DFT results

CoFeNiPt [#47], under +1.5% shear between [010] and [100] by DFT (PBEsol) => density of electronic states g(E) within roughly 0.2 eV on either side of the Fermi level 0.715 states/eV per atom, mean Fermi velocity ⟨vF⟩ 3.559 10⁵ m/s, DOS spin polarization near EF -44.34 %, maximum atom-resolved spin moment 2.836 Bohr magnetons, elastic strain energy 1.573 meV atom⁻¹, τ 2.759 GPa
O5TiW [#107] by DFT (PBEsol) (remark: doubtful) => conduction-band effective mass 0.37 m_0
CdS [#216], lattice parameters set to CdSe values by PET-OMAD-S (machine-learned potential) => longitudinal wave velocity of the polycrystalline aggregate 3.669 km s⁻¹, polycrystalline transverse sound velocity 2.090 km s⁻¹, Debye characteristic temperature from elastic data 227.4 K; vs measured: unstrained CdS (P63mc): longitudinal speed of sound 4.25 km/s (single crystal, low temperature, resonant Brillouin scattering), transverse speed of sound 1.76 km/s, Debye temperature 215 K (from elastic constants, low-temperature limit, T = 0)
CaGaLi [#187] by DFT (PBEsol) => B0 28 GPa
AlGaIn2O6 [#8] by MACE-MPA-0 (machine-learned potential) (remark: without LO-TO splitting) => highest-frequency Γ mode without LO–TO splitting 676 cm-1
B4Fe3Mn [#6] by PW91 => magnetization M 0.69 Bohr magnetons per atom
FeNi2O4 [#227], (001) in-plane biaxial strain of +0.5% by WC (remark: doubtful) => density of electronic states g(E) within roughly 0.4 eV on either side of the Fermi level 0.764 states/eV per atom, elastic strain energy 0.168 meV atom⁻¹, mean in-plane stress σ∥ (positive = tensile) 0.588 GPa
GeO6SiW [#3] by DFT (LDA) => theoretical band gap 2.71 eV